We ran DFT (r2SCAN) on the (101̄0) facet of BaSiF₆ (R3̄m) (terminated by F (out of 3 F), with 2 F (out of 3 F) and BaSi beneath) and found that its occupied surface-state energy relative to the VBM is 0.43 eV, its energy separation of unfilled surface states below the conduction-band bottom is 0.42 eV and its half the trace of the surface stress tensor (tensile positive) is 0.7 N/m. When MgZn3O4 (Cm) is calculated with DFT (r2SCAN), the enthalpy of formation is -1.9 eV per atom.